{"compound": "BiAs3S6", "space_group": "Pmc2_1", "method": "rVV10", "hole effective mass (harmonic mean over directions) [mₑ]": 1.132, "max. Γ phonon freq. (computed cell) [cm⁻¹]": 346.4}
{"compound": "TiNb", "space_group": "Fd-3m", "method": "HSE", "softest optical mode frequency at q = 0 (negative if unstable) [cm⁻¹]": -127.5}